Au2ZrTiO5 in Cm / r2SCAN+U / density: 8.03 g/cm³ / energy above competing phases: 132 meV/atom
ZnSnS in C2/m / r2SCAN+rVV10 / density: 5.30 g/cm³ / energy above competing phases: 87 meV/atom / cohesive energy: 3.30 eV/atom / states at Fermi level: 0.16 per eV per atom
Fe3IrCd in P-1 / r2SCAN / density: 10.75 g/cm³ / energy above competing phases: 105 meV/atom / cohesive energy: 4.47 eV/atom / states at Fermi level: 0.45 per eV per atom
CoO (cobalt monoxide) in P4_2/mmc / r2SCAN+U / density: 5.33 g/cm³ / energy above competing phases: 207 meV/atom [lab value: CoO (fcc, Fm-3m): density = 6.45 g/cm³]